r²SCAN predicts that InGa7O12 [P-1] has a phonon frequency ω of the mode with the highest Raman intensity of 191 1/cm, an integrated intensity of the strongest Raman line as a percentage of the total of 18, a differential Raman cross section per unit volume of the strongest line of 27 ×10⁻⁹ per cm per sr, a combined scattering efficiency of all Raman-active modes of 150 ×10⁻⁹ per cm per sr and an average electronic dielectric constant of 3.81. r2SCAN+U gives monoclinic Li1 O2 V1 [C2/m, No. 12] a mean vibrational wavenumber of the Li sublattice of 333 1/cm, a mean vibrational wavenumber of the V sublattice of 292 1/cm and a mean vibrational wavenumber of the O sublattice of 436 1/cm.